First-principles data

Q: What does DFT-PBEsol give for Mg3 Ni2 O6 [I4/mmm, No. 139]?
A: The total magnetic moment per atom is 0.14 Bohr magnetons per atom.

Q: What does PBEsol+U give for the (001) surface of UPO4Cl [Cmcm] (3.5 Å film)?
A: The total magnetic moment per atom is 0.29 Bohr magnetons per atom.

Q: What does hybrid DFT (HSE06) give for a 2D form of Br1 O2 U1?
A: The total magnetic moment per atom is 0.25 Bohr magnetons per atom.

Task: estimate the mBEEF result for Rb2VCl4Br2 [I4/mmm].
Answer: total magnetic moment per atom 0.11 Bohr magnetons per atom

Task: estimate the DFT-PBEsol result for Ge3 Pu1 [Pm-3m, No. 221] (remark: not the ground state).
Answer: total magnetic moment per atom 1.21 Bohr magnetons per atom

Q: What does DFT (r2SCAN) give for Co1 F8 Mg2 Zn1 [P-1, No. 2]?
A: The total magnetic moment per atom is 0.25 Bohr magnetons per atom.

Q: What does rVV10+SOC give for a 2D form of Ag2 Br6 Ru1 [R-3, No. 148] (1 layer thick)?
A: The total magnetic moment per atom is 0.22 Bohr magnetons per atom.

Q: What does MS-B86bl give for a (110) film of TiFe2Rh (about 8 Å thick, with Os for the outermost Fe)?
A: The total magnetic moment per atom is 0.73 Bohr magnetons per atom.

Task: estimate the hybrid DFT (HSE06) result for a (0001) film of Ta5Mo2 (about 13 Å thick ({111} on the underlying cubic axes), with V for the outermost Ta).
Answer: total magnetic moment per atom 0.36 Bohr magnetons per atom

Q: What does GAM give for a film, in (110) orientation, of Fe1 Si2 (~8 Å thick, outermost Fe replaced by Mn) (remark: doubtful)?
A: The total magnetic moment per atom is 0.31 Bohr magnetons per atom.

Task: estimate the DFT-PBEsol result for the (001) surface of Ca3FeN3 [Cmcm] (5.0 Å film).
Answer: total magnetic moment per atom 0.42 Bohr magnetons per atom

Task: estimate the DFT (r2SCAN) result for As2 Fe4 Sc1 [P42/mnm, No. 136].
Answer: total magnetic moment per atom 1.48 Bohr magnetons per atom

Task: estimate the hybrid DFT (HSE06) result for a film, in (100) orientation, of Ge1 Mn1 Ni4 (about 11 Å thick, orientation given in the ordered crystal's axes, with palladium in place of the outermost nickel).
Answer: total magnetic moment per atom 0.92 Bohr magnetons per atom

Task: estimate the DFT (r2SCAN) result for Co1 Cu2 O5 Si1 [C2/m, No. 12] (remark: doubtful).
Answer: total magnetic moment per atom 0.56 Bohr magnetons per atom

Q: What does PBEsol+SOC give for the (11-20) face of Na1 Sm1 Te2 [R-3m, No. 166] (4.5 Å thick)?
A: The total magnetic moment per atom is 1.25 Bohr magnetons per atom.

Task: estimate the PBEsol+U result for Mg4 O5 V1 [I4/m, No. 87] (remark: not the ground state).
Answer: total magnetic moment per atom 0.30 Bohr magnetons per atom

Task: estimate the hybrid DFT (HSE06) result for As1 Rh1 V1 [Pnma, No. 62].
Answer: total magnetic moment per atom 0.63 Bohr magnetons per atom

Q: What does DFT-PBEsol give for Al3 Pt1 Ti2 [P63/mmc, No. 194]?
A: The total magnetic moment per atom is 0.07 Bohr magnetons per atom.

Q: What does DFT (r2SCAN) give for the (010) surface of Fe6PdNi5 [Cmmm] (15.9 Å film)?
A: The total magnetic moment per atom is 1.78 Bohr magnetons per atom.

Task: estimate the r²SCAN+rVV10 result for Ga3 Mn1 Y2 [P63/mmc, No. 194].
Answer: total magnetic moment per atom 0.57 Bohr magnetons per atom

Q: What does DFT-PBEsol give for Br1 Cl6 Co2 Cu2 I1 [P1, No. 1]?
A: The total magnetic moment per atom is 0.66 Bohr magnetons per atom.

Task: estimate the PBEsol+SOC result for the (100) face of Cr2 Si2 Yb1 [I4/mmm, No. 139] (7.4 Å thick) (remark: doubtful; 4f moments left out).
Answer: total magnetic moment per atom 0.27 Bohr magnetons per atom

Task: estimate the DFT-PBEsol result for the (11-20) face of Al1 H6 Pr1 [R-3m, No. 166] (15.7 Å thick).
Answer: total magnetic moment per atom 0.25 Bohr magnetons per atom

Task: estimate the HSE03 result for AlCoNiAg [Pmmm] (remark: doubtful: it relaxed to a cell whose proportions differ from the given one's by over 8%).
Answer: total magnetic moment per atom 0.45 Bohr magnetons per atom

Task: estimate the DFT-PBEsol result for a film, in (110) orientation, of Bi1 Gd1 Pd1 (~12 Å thick, outermost Gd replaced by La).
Answer: total magnetic moment per atom 1.40 Bohr magnetons per atom

Task: estimate the hybrid DFT (HSE06) result for the (10-10) surface of Cs2ScCoBr6 [P-3m1] (6.6 Å film).
Answer: total magnetic moment per atom 0.20 Bohr magnetons per atom

Task: estimate the TM result for Cr1 O4 Pd1 [Cmmm, No. 65].
Answer: total magnetic moment per atom 0.32 Bohr magnetons per atom

Task: estimate the DFT (r2SCAN) result for the (110) face of As1 Mn1 Mo1 [F-43m, No. 216] (9.9 Å thick) (remark: doubtful).
Answer: total magnetic moment per atom 0.27 Bohr magnetons per atom

Q: What does PBEsol+SOC give for NaHoS2 [R-3m] (remark: not the ground state)?
A: The total magnetic moment per atom is 0.97 Bohr magnetons per atom.

Task: estimate the hybrid DFT (HSE06) result for Ge2 Ni1 Pd2 V1 [P-4m2, No. 115].
Answer: total magnetic moment per atom 0.56 Bohr magnetons per atom

Task: estimate the MGGAC result for a (111) film of MoO2 (about 8 Å thick, with S for the outermost O).
Answer: total magnetic moment per atom 0.67 Bohr magnetons per atom

Task: estimate the optB86b-vdW result for the (111) face of Co1 Pt3 [Pm-3m, No. 221] (11.1 Å thick).
Answer: total magnetic moment per atom 0.73 Bohr magnetons per atom